Q: What does r2SCAN+rVV10 give for an isolated slab with 8 metal-atom layers built from bulk ferroelectric Pca21 ZrO2 in the (101) orientation (polar axis along c, 5 H2O adsorbed on each surface per 37 Å² cell) (remark: this method missed its lab check; includes the effect of the field from its faces' net charge; it may have no barrier to the lower form; only metastable)?
A: The energy change from the bare film (per H2O taken up, negative if favorable) is -1.261 eV.

Q: What does r2SCAN+rVV10 give for an isolated slab with 12 metal-atom layers built from bulk ferroelectric Pca21 Hf0.5Zr0.5O2 in the (001) orientation (polar direction c, Hf/Zr/Hf/Zr plane sequence, 1×2 slab cell, O²⁻ addition (positive face) and removal (negative face), 1 of each per 53 Å² cell) (remark: not checked against measurements; rough, as the bare film leaves this phase)?
A: The energy change from the bare film (per pair of charges put on the faces, negative if favorable) is 0.759 eV.

Task: estimate the LDA on r2SCAN+rVV10 geometries result for a free-standing (011) film of 8 cation layers cut from polar orthorhombic (Pca21) HfO2 (polar axis c, 1×2 cell, with 3 × (F⁻ added on the positive face and O replaced by F on the negative face) per 74 Å² cell) (remark: not checked against measurements; includes the effect of the field from its faces' net charge; it may have no barrier to the lower form; rough, as the bare film leaves this phase; only metastable).
Answer: energy change from the bare film (per pair of charges put on the faces, taking up HF and giving off H2O, negative if favorable) -2.272 eV